compound; system; theory; remark; result
Sc-doped wurtzite Zn0.67Mg0.33O with Sc on 8.33% of cation sites and charge-compensating vacancies on 4.17% of cation sites; stress-free, one quasi-random Zn26Mg16Sc4O48 cell, single domain; PBEsol; "the same calculation in r2SCAN+rVV10 missed its lab check; uncertain, as one strain is very soft"; "piezoelectric constant d31 -17.0 pm/V; piezoelectric constant d15 -8.2 pm/V"
polar orthorhombic (Pca21) HfO2 with Eu on 18.8% of the cation sites and compensating vacancies on 4.69% of the O sites; stress-free, one quasi-random Hf26Eu6O61 cell, single domain, axis 1 the long one and 3 along the polarization as counted from fluorite; PBEsol; "not checked against measurements; the polar phase is strongly distorted; a more distorted form of the stress-free polar phase is lower"; "piezoelectric constant d31 3.0 pm/V; piezoelectric constant d32 -1.4 pm/V; piezoelectric constant d15 5.2 pm/V; piezoelectric constant d24 9.3 pm/V"
polar orthorhombic (Pca21) Hf0.5Zr0.5O2 with Gd on 6.25% of the cation sites, Ti on 3.12% of the cation sites and compensating vacancies on 1.56% of the O sites; stress-free, one quasi-random Zr15Hf14Gd2TiO63 cell, single domain, axis 1 the long one and 3 along the polarization as counted from fluorite; PBEsol; "not checked against measurements; uncertain, as one strain is very soft"; "piezoelectric constant d31 -2.5 pm/V; piezoelectric constant d32 -2.3 pm/V; piezoelectric constant d15 -2.2 pm/V; piezoelectric constant d24 10.3 pm/V"
cation-codoped polar orthorhombic HfO2 containing Sc (9.38% of cation sites) and V (9.38% of cation sites); stress-free, one quasi-random Hf26Sc3V3O64 cell, single domain, axis 1 the long one and 3 along the polarization as counted from fluorite; LDA; "not checked against measurements; uncertain, as one strain is very soft"; "piezoelectric constant d31 -3.9 pm/V; piezoelectric constant d32 -1.8 pm/V; piezoelectric constant d15 -29.8 pm/V; piezoelectric constant d24 1.4 pm/V"